At the transition-state theory on r²SCAN+rVV10 level, ethanol adsorbed on clean Cu(111) surface (at a gas pressure of 10 Pa, in a 0.88 nm² simulation cell) shows a log10 of the equilibrium fractional coverage by the intact molecule at 250 °C, ignoring reactions of -6.0.
According to transition-state theory on optB88-vdW//r²SCAN+rVV10, TiCl4 adsorbed on a full inhibitor layer of acetylacetone (enol) (bound by Hacac → C5H7O2* + ½ H2; 3.4 per nm²) on bare TiN(100) surface (at a gas pressure of 10 Pa, in a 1.78 nm² simulation cell) (remark: not checked against measurements; the adsorbed precursor is ionized, so this holds only at about one per cell; with estimated vibrations) has a log10 of the equilibrium fractional coverage by the intact molecule at 250 °C, ignoring reactions of -3.6.
At the transition-state theory on optB88-vdW//r²SCAN+rVV10 level, tricarbonyl(trimethylenemethane)ruthenium adsorbed on a full inhibitor layer of (dimethylamino)trimethylsilane (bound by SiMe3(NMe2) + H* → SiC3H9* + C2H7N; 3.9 per nm²), less one molecule per cell, on a-Ta₂O₅ (4.7 OH/nm²) (at a gas pressure of 10 Pa, in a 1.27 nm² simulation cell) (remark: not checked against measurements; one patch of a glass that a learned potential made; the slab has a lower form; with estimated vibrations) shows a log10 of the equilibrium fractional coverage by the intact molecule at 250 °C, ignoring reactions of -8.1.
At the transition-state theory on optB88-vdW//r²SCAN+rVV10 level, MoO2Cl2 adsorbed on a full inhibitor layer of chlorotrimethylsilane (bound by SiMe3Cl + H* → SiC3H9* + HCl; 2.7 per nm²) on amorphous Al2O3 with 7.2 OH per nm² (1.11 nm² cell, gas at 10 Pa) (remark: not checked against measurements; one patch of a glass that a learned potential made; the slab has a lower form; with estimated vibrations) shows a log10 of the equilibrium fractional coverage by the intact molecule at 400 °C, ignoring reactions of -8.9.
According to transition-state theory on r²SCAN+rVV10, bis(cyclopentadienyl)dihydridomolybdenum adsorbed on hydroxylated m-ZrO₂(-111) with 4.5 bridging OH/nm² (at a gas pressure of 10 Pa, in a 1.33 nm² simulation cell) (remark: not checked against measurements; includes a rearrangement of the surface) has a log10 of the equilibrium fractional coverage by the intact molecule at 250 °C, ignoring reactions of -4.4.
According to transition-state theory on optB88-vdW//r²SCAN+rVV10, tricarbonyl(trimethylenemethane)ruthenium adsorbed on a full inhibitor layer of acetylacetone (enol) (bound by Hacac + OH* → C5H7O2* + H2O; 2.0 per nm²), less one molecule per cell, on amorphous TiO2 with 4.1 OH per nm² (1.46 nm² cell, gas at 10 Pa) (remark: not checked against measurements; one patch of a glass that a learned potential made; with estimated vibrations) has a log10 of the equilibrium fractional coverage by the intact molecule at 250 °C, ignoring reactions of -5.2.
At the transition-state theory on r²SCAN+rVV10 level, HfCl4 adsorbed on a full inhibitor layer of butanethiol (bound by BuSH → C4H9S* + ½ H2; 6.1 per nm²), less one molecule per cell, on clean Co(0001) surface (at a gas pressure of 10 Pa, in a 1.47 nm² simulation cell) (remark: not checked against measurements; with estimated vibrations) shows a log10 of the equilibrium fractional coverage by the intact molecule at 250 °C, ignoring reactions of -9.2.
According to transition-state theory on r²SCAN+rVV10, MoCl5 adsorbed on a full inhibitor layer of butylamine (bound by BuNH2 → C4H10N* + ½ H2; 6.1 per nm²) on clean W(110) surface (at a gas pressure of 10 Pa, in a 1.48 nm² simulation cell) (remark: not checked against measurements; each molecule is taken to wait as the bound ion; the adsorbed precursor is ionized, so this holds only at about one per cell; with estimated vibrations) has a log10 of the equilibrium fractional coverage by the intact molecule at 400 °C, ignoring reactions of -1.8.
According to transition-state theory on optB88-vdW//r²SCAN+rVV10, HfCl4 adsorbed on a full inhibitor layer of benzenethiol (bound by PhSH → C6H5* + S* + ½ H2; 1.9 per nm²) on clean Ru(0001) surface (at a gas pressure of 10 Pa, in a 1.57 nm² simulation cell) (remark: not checked against measurements; the inhibitors move aside, over an unknown barrier; with estimated vibrations) has a log10 of the equilibrium fractional coverage by the intact molecule at 250 °C, ignoring reactions of -6.5.
According to transition-state theory on HSE06-D3(BJ)//r²SCAN+rVV10, MoO2Cl2 adsorbed on a full inhibitor layer of HCOOH (bound by HCOOH + OH* → CHO2* + H2O; 4.1 per nm²), less one molecule per cell, on a-SiO₂ (4.1 OH/nm²) (at a gas pressure of 10 Pa, in a 1.45 nm² simulation cell) (remark: not checked against measurements; one patch of a glass that a learned potential made; the slab has a lower form; with estimated vibrations) has a log10 of the equilibrium fractional coverage by the intact molecule at 400 °C, ignoring reactions of -5.5.
According to transition-state theory on r²SCAN+rVV10, Ge2H6 adsorbed on dimerized (100) face of Si₀.₅Ge₀.₅ (2×1 reconstruction, every dimer atom singly Cl-terminated) (at a gas pressure of 10 Pa, in a 1.22 nm² simulation cell) (remark: not checked against measurements; a lower, reacted state exists; one random arrangement of the alloy) has a log10 of the equilibrium fractional coverage by the intact molecule at 250 °C, ignoring reactions of -9.8.
According to transition-state theory on rev-vdW-DF2//r²SCAN+rVV10, dichlorobis(cyclopentadienyl)hafnium adsorbed on a full inhibitor layer of aniline (bound by aniline + OH* → C6H6N* + H2O; 4.2 per nm²), less one molecule per cell, on a-HfO₂ (6.7 OH/nm²) (at a gas pressure of 10 Pa, in a 1.19 nm² simulation cell) (remark: not checked against measurements; one patch of a glass that a learned potential made; with estimated vibrations) has a log10 of the equilibrium fractional coverage by the intact molecule at 250 °C, ignoring reactions of -7.3.
According to transition-state theory on optB88-vdW//r²SCAN+rVV10, methoxo(methyl)bis(methylcyclopentadienyl)hafnium adsorbed on a full inhibitor layer of acetylacetone (enol) (bound by Hacac + NH2* → C5H7O2* + NH3; 3.4 per nm²) on non-crystalline Si₃N₄ with 4.3 surface NH₂ and 4.3 surface NH per square nanometer (at a gas pressure of 10 Pa, in a 1.16 nm² simulation cell) (remark: not checked against measurements; one patch of a glass that a learned potential made; the slab has a lower form; with estimated vibrations) has a log10 of the equilibrium fractional coverage by the intact molecule at 250 °C, ignoring reactions of -6.0.
According to transition-state theory on r²SCAN+rVV10, tricarbonyl(trimethylenemethane)ruthenium adsorbed on a full inhibitor layer of ethanol (bound by EtOH → C2H5O* + ½ H2; 5.9 per nm²), less one molecule per cell, on clean Mo(110) surface (at a gas pressure of 10 Pa, in a 1.54 nm² simulation cell) (remark: not checked against measurements; it binds more strongly between the inhibitors; the reference layer relaxed to a lower form; with estimated vibrations) has a log10 of the equilibrium fractional coverage by the intact molecule at 250 °C, ignoring reactions of -10.6.
According to transition-state theory on HSE06-D3(BJ)//r²SCAN+rVV10, acetylacetone (enol) adsorbed on (3 NH₂ + 1 NH₃) per 4 top Al atoms on AlN(0001) (at a gas pressure of 10 Pa, in a 1.00 nm² simulation cell) (remark: not checked against measurements; the polar slab has an unscreened field) has a log10 of the equilibrium fractional coverage by the intact molecule at 250 °C, ignoring reactions of -7.9.
At the transition-state theory on HSE06-D3(BJ)//r²SCAN+rVV10 level, MoO2Cl2 adsorbed on a full inhibitor layer of aniline (bound by aniline + OH* → C6H6N* + H2O; 2.7 per nm²), less one molecule per cell, on a-MoO₃ with 4.1 OH/nm² (Mo native oxide model) (at a gas pressure of 10 Pa, in a 1.46 nm² simulation cell) (remark: not checked against measurements; a structure isn't fully relaxed; one patch of a glass that a learned potential made; with estimated vibrations) shows a log10 of the equilibrium fractional coverage by the intact molecule at 400 °C, ignoring reactions of -4.7.
According to transition-state theory on optB88-vdW//r²SCAN+rVV10, MoCl5 adsorbed on a full inhibitor layer of trimethoxy(propyl)silane (bound by Si(nPr)(OMe)3 → SiC5H13O2* + CH3O*; 1.3 per nm²), less one molecule per cell, on clean C54-TiSi₂(001) (at a gas pressure of 10 Pa, in a 1.57 nm² simulation cell) (remark: not checked against measurements; the slab has a lower form; with estimated vibrations) has a log10 of the equilibrium fractional coverage by the intact molecule at 400 °C, ignoring reactions of 0.0.